Computed values

formula & symmetry & case & theory & remark & result \\
\hline
polar orthorhombic ZrO$_2$ (space group Pca2₁) & - & (111) thin film under +3% epitaxial strain, equal biaxial, single-domain, Cartesian 1 along the longest lattice vector, 3 along +P with fluorite as the zero of polarization & r2SCAN+rVV10 & not checked against measurements & piezoelectric constant e$_{33}$ -2.03 C m⁻²; piezoelectric constant e$_{31}$ -3.58 C m⁻²; piezoelectric constant e$_{32}$ -2.71 C m⁻²; piezoelectric constant e$_{15}$ -0.47 C m⁻²; piezoelectric constant e$_{24}$ 0.86 C m⁻² \\
unsaturated bond on a Ga atom bonded to three N atoms, close to the interface of SiO$_2$ on GaN(1$\bar{1}$00) & - & 0.6 Å into the GaN from interface 1, Fermi level at the VBM of GaN, against H2 molecules & r²SCAN & one site in one model; not checked against measurements & formation energy of the defect in charge state +1 relative to the same site passivated by hydrogen -1.15 eV; formation energy of the defect in charge state 0 relative to the same site passivated by hydrogen 1.02 eV; formation energy of the defect in charge state -1 relative to the same site passivated by hydrogen 4.15 eV \\
tetragonal Al8 Ca1 Cu4 & I4/mmm, No. 139 & structure optimized with r2SCAN & GGA-PBEsol & - & ρλ along the a axis at constant λ 17.6 ×10⁻¹⁶ Ω m²; ρλ along the c axis at constant λ 19.2 ×10⁻¹⁶ Ω m²; ρλ product (constant mean free path, from the direction-averaged conductivity) 18.1 ×10⁻¹⁶ Ω m² \\
tetragonal Ba1 Ge1 Mg1 & P4/nmm, No. 129 & structure optimized with r2SCAN & r2SCAN with spin–orbit coupling & its Fermi surface is small, so slight doping could change this greatly & G/A (ballistic) across (001) 0.0304 ×10¹⁵ S/m²; G/A (ballistic) across (100) 0.0490 ×10¹⁵ S/m²; G/A (ballistic) across (110) 0.0474 ×10¹⁵ S/m²; G/A (ballistic) across (101) 0.0447 ×10¹⁵ S/m²; G/A (ballistic) across (111) 0.0459 ×10¹⁵ S/m² \\